Computed values

r2SCAN+rVV10 with HSE06 band edges run on potassium hexaiodotellurate(IV) [P21/c], Sr_{K} defect (remark: further charges may be stable) finished: unpaired electrons (charge +1) = 0.00, unpaired electrons (charge 0) = 1
r2SCAN with HSE06 band edges run on orthorhombic copper cadmium germanium selenide, Ge_{Cu} defect finished: unpaired electrons (charge +2) = 1, unpaired electrons (charge +1) = 0.00
r2SCAN with HSE06 band edges run on ZnTi(BO3)2 [P21/c], Vac_{O} defect, site 4e at 0.06 0.67 0.9 (remark: further charges may be stable) finished: unpaired electrons (charge +2) = 0.00, unpaired electrons (charge +1) = 1, unpaired electrons (charge 0) = 0.00
r2SCAN with HSE06 band edges run on inverse spinel magnesium orthostannate [Imma], Al_{Sn} defect (remark: further charges may be stable) finished: unpaired electrons (charge 0) = 1, unpaired electrons (charge -1) = 0.00